DFT results

Formula; Space group; Case; Theory; Result
trigonal GeSi3C4; P3m1; nitrogen incorporated on the carbon sublattice (site 4 of 4), 1 in every 16 substituted; PBEsol; "computed maximum gap around the Fermi energy 1.131 eV; computed gap between the highest occupied and lowest unoccupied levels 0.000 eV"
β-silicon nitride (0001) surface; -; t_film = 7.3 Å; HSE06@PBE; ionization energy 6.68 eV
h-TiAl2 (010) surface; -; t_film = 18.2 Å; PET-OMAD-S (machine-learned potential); surface energy σ 1.69 J m-2
tetragonal BaCrO2; P4/mmm; -; PBEsol+U; maximum atom-resolved spin moment 3.430 Bohr magnetons